Computed values

| Compound | Case | Theory | Remark | Result |
|---|---|---|---|---|
| bare wurtzite ZnO(10-10) | ordered monolayer of the phosphonic acid C2H7O3P (R-PO(OH)2 → RPO3H* + H*, R = ethyl, H* on a surface anion), 2.39 molecules per nm², 2 per cell | rev-vdW-DF2 | protons moved, so the layer isn't quite the equation's product | mean number of surface anchoring bonds 2 per molecule; average O–Zn bond length (molecule–surface) 1.94 angstrom |
| Co(0001) (clean surface) | ordered monolayer of the carboxylic acid C8H8O2 (R-COOH → RCOO* + ½ H2, R = benzyl), 4.76 molecules/nm², 2 per cell | rev-vdW-DF2 | - | mean number of surface anchoring bonds 2 per molecule; average O–Co bond length (molecule–surface) 1.98 angstrom |
| clean (10$\bar{1}$0) facet of GaN | ordered monolayer of the thiol C6H6S (R-SH → RS* + H*, R = phenyl, H* on a surface anion), 2.43 molecules/nm², 2 per cell | rev-vdW-DF2 | - | mean number of surface anchoring bonds 1.5 per molecule; average S–Ga bond length (molecule–surface) 2.32 angstrom; adsorbate–substrate bond distance r(C–Ga) 2.33 angstrom |
| Al(111) (clean surface) | ordered monolayer of the thiol C12H10S (R-SH → RS* + ½ H2, R = biphenyl-4-yl), 3.63 molecules/nm², 1 per cell | rev-vdW-DF2 | - | mean number of surface anchoring bonds 2 per molecule; average S–Al bond length (molecule–surface) 2.46 angstrom |